Computed values

* near-interfacial V_O defect with one N atom added, a-Al2O3 on a-InGa3Zn2O8, 4.9 Å into the a-InGa3Zn2O8 from interface 1: HSE06 (remark: one site in one model; shallow levels aren't counted; the defect moves or rebonds away from this site; a nearby site is lower; a lower state of another sort isn't counted; includes a wider rearrangement of the stack; a more oxidized form may be more stable; its depth differs with its charge) most stable defect charge state with the Fermi energy at the amorphous InGa3Zn2O8 valence-band edge 5 e